First-principles data

crystal	case	functional	remark	impurity segregation energy with respect to the substitutional position in bulk Mo (negative = attractive) [eV]
Sb at the Σ17 (530)[001] STGB in bcc Mo	Mo substitutional site, 3.0 Å off the boundary plane, 1 solute/0.87 nm²	r2SCAN meta-GGA	this method missed its lab check	-0.57
Au at the coincidence interface of Mo(001) with TiN(001)	substituting on the most compressed Mo site, one solute atom per 0.79 nm², matched at 8:9 surface cells, rotated by 45°, TiN strained by -0.7% and -0.7%	r2SCAN meta-GGA	not checked against measurements; an idealized interface, with no sites tried inside the TiN	-0.55